Calculated properties

At the HSE06 level, CsKPdH2(110) surface (No. 107) (12.0 Å thick film) shows a theoretical band gap of 1.9 eV.

At the HSE12s level, the (100) surface of Pt4Ni3Ga (I4/mmm) (3.8 Å film) shows a theoretical band gap of 0.0 eV.

At the r2SCAN+D3(BJ) level, TiAsSe4 (P2/m) shows a theoretical band gap of 0.0 eV.

At the HSEsol level, ordered Cd0.5Zn0.5O(010) surface (No. 36) (6.3 Å thick film) shows a theoretical band gap of 1.6 eV.

According to HSE12s, FePd2Ni5(100) surface (No. 139) (3.6 Å thick film) has a theoretical band gap of 0.0 eV.

According to HSE06, Cr2Al3(110) surface (No. 213) (9.1 Å thick film) has a theoretical band gap of 0.0 eV.

At the HSE06 level, AuCuSi(110) surface (No. 216) (6.1 Å thick film) shows a theoretical band gap of 0.0 eV.

At the HSE06+D3 level, Sr2SeBr2 (No. 166) shows a theoretical band gap of 4.4 eV.

According to r²SCAN, In4AlGaF12 (C2/m) (remark: doubtful: the gap is so narrow that the bands may be crossed or inverted) has a theoretical band gap of 0.1 eV.

At the r²SCAN level, Sr2ZrO4 (No. 55) shows a theoretical band gap of 4.1 eV.

At the HSE12s level, ZnGaNO(010) surface (No. 26) (11.2 Å thick film) shows a theoretical band gap of 2.5 eV.

As measured, bulk InP (F-43m) has a band gap of 1.34 eV (298 K). At the HSE06 level, InP(001) surface (No. 136) (10.4 Å thick film) shows a theoretical band gap of 1.4 eV.

According to HISS, InGa4P4Sb (Imm2) has a theoretical band gap of 1.0 eV.

According to r²SCAN, KNa2VO4 (No. 121) has a theoretical band gap of 4.3 eV.

At the HSEsol level, IrPtCo6Ni2 (No. 6) shows a theoretical band gap of 0.0 eV.

According to HSE06, Sc2TiO5(001) surface (No. 63) (15.0 Å thick film) has a theoretical band gap of 4.8 eV.

At the EV93 level, a sheet of ScSbS3 (P21/m) (2 layers) shows a theoretical band gap of 1.0 eV.

According to HSE06, K10PdPtAg2O4 (No. 139) has a theoretical band gap of 0.7 eV.

At the optB88-vdW level, the (10-10) surface of BaPd2Au (R-3m) (8.0 Å film) shows a theoretical band gap of 0.0 eV.

At the HSE06 level, Mo3Ga3B (No. 44) shows a theoretical band gap of 0.0 eV.

At the M06-SX level, ZnCd5Se3S3 (No. 6) shows a theoretical band gap of 2.0 eV.

According to r²SCAN, the (100) surface of Rb2NiH4 (I4/mmm) (8.8 Å film) has a theoretical band gap of 1.5 eV.

At the rVV10 level, NbSn2S6 (No. 162) shows a theoretical band gap of 0.0 eV.

At the PBEsol level, SrYAgSe3(001) surface (No. 11) (8.9 Å thick film) shows a theoretical band gap of 1.4 eV.

According to LDA, PtNiAl2(110) surface (No. 225) (10.5 Å thick film) has a theoretical band gap of 0.0 eV.

At the DD-RSH-CAM level, LaBiPbSnO6 (R3) shows a theoretical band gap of 3.7 eV.

According to HSE06+D3(BJ), ordered BiAsSe2Te0.5S0.5 (No. 10) has a theoretical band gap of 0.7 eV.

At the PBEsol level, ZrAg4(110) surface (No. 87) (4.6 Å thick film) shows a theoretical band gap of 0.0 eV.

At the HSEsol level, MgPd5Al4 (No. 123) shows a theoretical band gap of 0.0 eV.

Experiment gives bulk MoRh (phase not stated) a band gap of 0 eV (a metal, no gap). According to HSE06, MoRh(110) surface (No. 123) (11.5 Å thick film) has a theoretical band gap of 0.0 eV.

According to r2SCAN+SOC, Zr4NS(110) surface (No. 109) (8.4 Å thick film) has a theoretical band gap of 0.0 eV.

At the HISS+SOC level, the (11-20) surface of ZnGa4As4S (R3m) (6.0 Å film) shows a theoretical band gap of 1.2 eV.